Simulation summary

formula; symmetry; case; method; magnetic moment per atom [μB per atom]
AgGd2Zn; P4/mmm; (110) face, 10.1 Å thick film; DFT-PBEsol; 3.7